Calculated properties

- barium oxide BaO3 [Aea2, No. 41]: mBJ mean electron mass 1.32 m_e